Calculated properties

When the point defect Be_Zn in zinc-blende ZnSe is calculated with r²SCAN, the Bader charge on Be for defect charge state q = 0 is 1.64 e.